DFT results

## low-density a-InGaZnO4 (ρ = 5.24 g/cm³), O atom (bonded to 2 Ga and 1 Zn; 2.99 Å from the defect) at an O vacancy (charge 0; the missing O was bonded to 2 In and 2 Zn; nearest metals In at 1.7 Å, Zn at 1.9 Å, In at 2.1 Å, Zn at 2.1 Å and Ga at 3.4 Å)
HSE06 on r²SCAN geometries results
remark: such values missed their lab check; a learned potential made the glass
C_Q(¹⁷O): 4.10 MHz